Calculations on the etch step CH3F(g) → CH3 (on 3 Re) + F (on 3 Re) (CH3F breaking its C-F bond) on clean Re(0001) (1.05 nm² surface cell) with r2SCAN+rVV10 yield a F-C separation at the saddle point (bond broken in the reaction) of 1.94 angstrom and a lower limit of the imaginary vibrational frequency at the transition state of 526 cm⁻¹.
Calculations on the etch step CH3F(g) → CH3 (on 1 As) + F (on 1 Ga) (CH3F breaking its C-F bond) on clean In0.5Ga0.5As(110) surface (1.46 nm² surface cell) with r2SCAN+rVV10 (remark: the alloy is an ordered stand-in) yield a scissile F–C bond length in the transition structure of 1.81 angstrom and a lower limit of the transition-state imaginary vibrational frequency of 484 cm⁻¹.
With r2SCAN+rVV10, we obtain for the etch step CF4(g) → CF3 (on 3 W) + F (on 1 W) (CF4 breaking its C-F bond) on bare WC(0001), ending in W (0.88 nm² cell) a F-C separation at the saddle point (bond broken in the reaction) of 2.02 angstrom and a lower limit of the imaginary vibrational frequency at the transition state of 306 cm⁻¹.